TlInS2-III [P63/mmc]; r²SCAN; average volume of thallium atoms by Bader partitioning: 28.8 Å^3; average volume of indium atoms by Bader partitioning: 15.4 Å^3; average volume of sulfur atoms by Bader partitioning: 26.3 Å^3
Ba3Zn2Ge4 [#12]; r²SCAN; average volume of barium atoms by Bader partitioning: 28.7 Å^3; average volume of zinc atoms by Bader partitioning: 21.0 Å^3; average volume of germanium atoms by Bader partitioning: 29.8 Å^3
Cr3CoRh4 [#139]; r²SCAN; average volume of chromium atoms by Bader partitioning: 10.2 Å^3; average volume of cobalt atoms by Bader partitioning: 10.9 Å^3; average volume of rhodium atoms by Bader partitioning: 16.2 Å^3
C28H12F2I2N4S12 [P-1]; r2SCAN+rVV10; average volume of carbon atoms by Bader partitioning: 9.8 Å^3; average volume of hydrogen atoms by Bader partitioning: 5.8 Å^3; average volume of nitrogen atoms by Bader partitioning: 22.1 Å^3; average volume of sulfur atoms by Bader partitioning: 24.4 Å^3; average volume of iodine atoms by Bader partitioning: 40.1 Å^3; average volume of fluorine atoms by Bader partitioning: 14.7 Å^3
LaCuO3 [#62]; r²SCAN; average volume of lanthanum atoms by Bader partitioning: 17.1 Å^3; average volume of copper atoms by Bader partitioning: 7.1 Å^3; average volume of oxygen atoms by Bader partitioning: 11.1 Å^3
C11H4Cl2F3N5O3S4 [#2]; r2SCAN+rVV10; average volume of carbon atoms by Bader partitioning: 7.6 Å^3; average volume of hydrogen atoms by Bader partitioning: 5.7 Å^3; average volume of oxygen atoms by Bader partitioning: 17.7 Å^3; average volume of nitrogen atoms by Bader partitioning: 14.4 Å^3; average volume of sulfur atoms by Bader partitioning: 17.9 Å^3; average volume of chlorine atoms by Bader partitioning: 27.3 Å^3
Tl2TiI4Cl2 [#12]; r2SCAN+rVV10; average volume of thallium atoms by Bader partitioning: 32.0 Å^3; average volume of titanium atoms by Bader partitioning: 9.6 Å^3; average volume of iodine atoms by Bader partitioning: 42.2 Å^3; average volume of chlorine atoms by Bader partitioning: 28.4 Å^3
LaCe2Rh2Pd2Si4 [#71]; r²SCAN; average volume of lanthanum atoms by Bader partitioning: 21.2 Å^3; average volume of cerium atoms by Bader partitioning: 20.1 Å^3; average volume of rhodium atoms by Bader partitioning: 19.3 Å^3; average volume of palladium atoms by Bader partitioning: 22.8 Å^3; average volume of silicon atoms by Bader partitioning: 17.3 Å^3
KPbGaTe3 [#63]; r2SCAN+rVV10; average volume of potassium atoms by Bader partitioning: 23.0 Å^3; average volume of lead atoms by Bader partitioning: 26.4 Å^3; average volume of gallium atoms by Bader partitioning: 18.1 Å^3; average volume of tellurium atoms by Bader partitioning: 46.7 Å^3
TlBiMg2O6 [R3]; r²SCAN; average volume of thallium atoms by Bader partitioning: 15.8 Å^3; average volume of bismuth atoms by Bader partitioning: 13.2 Å^3; average volume of magnesium atoms by Bader partitioning: 4.7 Å^3; average volume of oxygen atoms by Bader partitioning: 13.8 Å^3
RbAu4In6 [P-6m2]; r²SCAN; average volume of rubidium atoms by Bader partitioning: 24.9 Å^3; average volume of gold atoms by Bader partitioning: 26.2 Å^3; average volume of indium atoms by Bader partitioning: 21.6 Å^3
HfCoGa2 [#107]; r²SCAN; average volume of hafnium atoms by Bader partitioning: 13.9 Å^3; average volume of cobalt atoms by Bader partitioning: 14.6 Å^3; average volume of gallium atoms by Bader partitioning: 15.5 Å^3